Crystal & System & Method & Remark & Mean ionization potential (IP) of the top and bottom surfaces [eV] & Electron affinity χ (two-surface average) [eV] & Calculated electronic band gap (counting any surface states) [eV] \\
\hline
slab model of the antipolar orthorhombic Pbca HfO2 (100) surface (free-standing, 6 cation layers) & indexed on a 10.0 × 5.2 × 5.0 Å cell, 2×1 cell, bare & r2SCAN+rVV10 & not checked against measurements; the k-mesh can miss a band edge & 8.11 & 3.75 & 4.36 \\